At the HSE06 hybrid DFT level, ordered Si0.5Ge0.5S2 (#82) (1 + 1 superlattice) (remark: doubtful) shows a hole effective mass (harmonic mean over directions) of 1.220 m₀.